Computed values

Calculations on randomly placed Nb atoms on Ru sites in Ru in P63/mmc (6.2 per 100 lattice sites) with PBEsol yield a typical Nb–Nb nearest-neighbor distance of 3.57 Å, a typical nearest-neighbor distance from Nb to Ru of 2.65 Å and a typical Ru–Ru nearest-neighbor distance of 2.61 Å.